First-principles data

HISS gives interstitial-type H defect near the interface of an orthorhombic HfO₂(100) layer on non-crystalline SiO₂ (on the a-SiO₂ side, 0.9 Å from interface 1, bonds: 1 O at charge +1, 1 Si at charge -1) (remark: one site in one model; the H stays a proton, with its electrons on the stack's own atoms; the same calculation in HSE06 missed its lab check) an effective correlation energy U (charge 0) of -3.66 eV.

r²SCAN+rVV10 with HSE06 band edges gives interstitial Mn in GaAlSb2 in P-4m2 (an ordered alloy) (remark: a lower state may be missing; spin-orbit coupling matters here, and is left out; less sure for a partly filled d or f shell) a transition level above valence band (+2/+1) of 0.50 eV and a transition level below conduction band (+2/+1) of 0.59 eV.

r2SCAN gives substitutional Ge_(1−x)Se_x (Fd-3m, x = 3.12%, [Se] = 1.4×10²¹ cm⁻³) (neutral dopants in a periodic supercell, undoped r2SCAN lattice parameters) a mean linear lattice strain if the cell were freed of 0.531 % and a linear lattice strain per dopant density of 3.88 Å³.

HSE06 gives Si on Y's site next to interstitial H in cubic Y2O3 in Ia-3 (charge +1, spin 1/2, on the Y site with 6 O at a mean 2.28 Å, about C1 symmetry) (remark: this charge is never the stable one) a net spin on all the H atoms of 0.25 electrons, a net spin on all the O atoms of 0.36 electrons, a net spin on all the Si atoms of 0.37 electrons and a net spin on all the Y atoms of 0.02 electrons.

r2SCAN gives a Ga atom (bonded to 4 O; 3.78 Å from the defect) at interstitial H (charge +1; as a hydroxyl; nearest metals Zn at 2.4 Å, Ga at 2.6 Å, In at 2.7 Å, Ga at 2.9 Å and Ga at 3.3 Å) in amorphous In-Ga-Zn oxide (In:Ga:Zn = 1:4:1) (remark: not checked against measurements; a learned potential made the glass; without the cell's charged background, about 0.2 eV higher per unit of positive charge; with the core hole its sign may differ) an initial-state Ga 1s binding-energy shift (relative to its element's mean in the defect-free film) of -0.12 eV and an initial-state Ga 1s binding-energy shift (relative to the same atom without the defect) of 0.00 eV.

PBEsol ΔSCF on r²SCAN+rVV10 geometries predicts that an F atom (bonded to Ge of the surface; accepting an H bond from O) of reacted XeF2 (split into Xe (with no bond to the surface), F (on Ge) and F (on Si)) on Si0.5Ge0.5(100), with OH on each dimer's Si and H on its Ge, on alternate sides of the row (coverage 0.82 per nm²) (remark: not checked against measurements; one random arrangement of the alloy; other products may be lower) has a core-level F 1s binding-energy shift (relative to F bonded to Xe in gaseous XeF2) of -2.53 eV.

HSE06 gives a fluorine interstitial defect neighboring magnesium at the indium position (Fᵢ–Mg_{In}) in bixbyite In₂O₃ (S = 1/2 center of charge -1 and roughly C1 symmetry, on the In site coordinated by 6 O at 2.18 Å on average) (remark: a lower, rearranged state exists) a net spin on all the F atoms of 0.05 electrons, a net spin on all the In atoms of -0.01 electrons, a net spin on all the Mg atoms of 0.00 electrons and a net spin on all the O atoms of 0.97 electrons.

HISS gives technetium at the silicon position (Tc_{Si}) in alpha-quartz SiO₂ in P3₂21 (overall spin moment 3 μB when the defect charge is -2, 4 μB when it is -3, metastable arrangement when it is -2) (remark: an unsure charge correction; such values missed their lab check) a vertical photoionization energy (electron release from charge -3) of 2.60 eV and a vertical emission energy if radiative (hole capture at charge -3) of 6.37 eV.

G0W0@ωB97X-D3(BJ)//ωB97X-D3(BJ) predicts that gaseous Ru(C2H4)(CO)2 (name: dicarbonyl(ethylene)ruthenium) (remark: not checked against measurements) has a binding energy of occupied level 1 (counted from the highest, with levels of like energy grouped) of 8.2 eV, a binding energy of occupied level 2 (counted from the highest, with levels of like energy grouped) of 9.0 eV, a binding energy of occupied level 3 (counted from the highest, with levels of like energy grouped) of 9.6 eV, a binding energy of occupied level 4 (counted from the highest, with levels of like energy grouped) of 10.8 eV, a binding energy of occupied level 5 (counted from the highest, with levels of like energy grouped) of 13.0 eV and a binding energy of occupied level 6 (counted from the highest, with levels of like energy grouped) of 14.5 eV.

HSE06 on r²SCAN geometries gives an O atom (bonded to 2 In and 2 Zn at 1.91 to 2.20 Å) in amorphous phase of In-Ga-Zn-O with 3:1:1 cation stoichiometry (pristine, quenched model 8) (remark: such values missed their lab check; a learned potential made the glass) a quadrupole coupling C_Q of ¹⁷O of 2.91 MHz.

rev-vdW-DF2 predicts that a parallel bilayer of MoSi2N4 in AbBcBbA BcCaCcB stacking (under a vertical pressure of 2 GPa, sites lettered from the bottom, anions in capitals) (remark: not checked against measurements) has a valence band maximum relative to the vacuum above of -5.318 eV and a conduction band minimum relative to the vacuum above of -3.814 eV.

PBEsol ΔSCF on r²SCAN+rVV10 geometries gives an O atom (in C4FeO4; bonded to C; 2.7 Å above the adsorbate-free surface's top heavy atom; one of 2 alike) of the adsorbed product of the step Fe(CO)5 → Fe(CO)4* + CO on hydroxyl-covered (0001) face of alpha-Al₂O₃ bearing 15.3 bridged OH groups per square nanometre (areal coverage of 0.73 per square nanometer) (remark: its lab check passed, but had no case like this; the product may have lower forms; less sure, as electrons probably drifted into a level that the hole pulls down) a core-level O 1s binding energy (from the vacuum level of the adsorbate-free surface, calibrated to one measured line) of 537.90 eV and a core-level O 1s binding-energy shift (relative to the substrate's own line) of 3.56 eV.

r²SCAN+rVV10 on rescaled r²SCAN geometries gives carbon trapped by the molybdenum vacancy in Mo₃Al in Pm3̄n (C uptake from CH₄ with H₂ evolution, at a site bordered by 4 Mo and 2 Al, counting the cost of creating the vacancy by moving one Mo to its elemental phase) (remark: not checked against measurements) a solution energy (without zero-point energy) of 5.43 eV and a solution energy (with zero-point energy from r2SCAN) of 4.83 eV.

RPBE//rev-vdW-DF2 predicts that adsorbed Ni(CH₂CHCH₂)₂ on NiAl(110) (mixed Al/Ni termination, 22.4 Ni/nm² preadsorbed) (cell cross-section 0.94 nm^2) (remark: the same calculation in rev-vdW-DF2 missed its lab check on clean surfaces; the surface itself rearranges; the layer rearranges into a higher form than its reference, and a lower one may exist; an adsorbed state may be short-lived; it binds differently on the clean surface) has a change in adsorption energy from the clean surface (positive if weaker) of -2.74 eV.

optB86b-vdW predicts that the PtSSe-on-HfS₂ bilayer, with the PtSSe layer ordered Se-Pt-S upward, going from AbC AcB to AbC BaC stacking by sliding (stacking listed bottom to top, anions in uppercase, layers strained to a common in-plane lattice constant) (remark: not checked against measurements) has a lattice constant of 3.619 Å, a change in the electrostatic potential step (vacuum above minus below) of -105.6 mV and a switchable 2D polarization (half the magnitude of the change in the vertical dipole per area) of 0.468 pC/m.

LAK ΔSCF on r²SCAN geometries predicts that an In atom (with a share of the trapped electrons; neighbours O at 2.09, 2.16, 2.27 and 2.50 Å; nearest metal In at 2.92 Å; 1.61 Å from the defect) at an O vacancy holding one H (charge -1; as H on metal; the missing O was bonded to 2 In and 2 Ga; nearest metals In at 1.6 Å, In at 2.1 Å, Ga at 2.2 Å, Ga at 2.3 Å and Zn at 3.4 Å) in amorphous phase of In-Ga-Zn-O with 2:3:1 cation stoichiometry (remark: not checked against measurements; a learned potential made the glass; metals trap two of the electrons, and in HSE06 such forms are almost never as stable as charge +1; without the cell's charged background, about 0.2 eV higher per unit of positive charge) has a core-level In 3d binding-energy shift (relative to its element's mean in the defect-free film) of -0.28 eV.